Compound	System	Method	Remark	Result
amorphous SiOₓ with x = 1.75 (modelled as Si40O70)	one triplet O2 molecule	transition-state theory on rev-vdW-DF2 on r2SCAN+rVV10 geometries	not checked against measurements; the glass is a bond-switching model; the search can miss sites where the gas takes an electron or reacts; uncertain by an order of magnitude or more; a real film may be far more permeable	log10 of the permeability in mol/(m s Pa) (dilute gas, 200 °C, median over 5 cells) -24.6; log10 of the permeability in mol/(m s Pa) (dilute gas, 400 °C, median over 5 cells) -21.7; log10 of the permeability in mol/(m s Pa) (dilute gas, 900 °C, median over 5 cells) -18.7
TiSi2O6 in non-crystalline form	one Ne atom	transition-state theory on r2SCAN+rVV10	not checked against measurements; a learned potential made the glass; uncertain by an order of magnitude or more; a real film may be far more permeable	log10 of the permeability in mol/(m s Pa) (dilute gas, 25 °C, median over 5 cells) -20.2; log10 of the permeability in mol/(m s Pa) (dilute gas, 200 °C, median over 5 cells) -17.8; log10 of the permeability in mol/(m s Pa) (dilute gas, 400 °C, median over 5 cells) -16.5; log10 of the permeability in mol/(m s Pa) (dilute gas, 900 °C, median over 5 cells) -15.3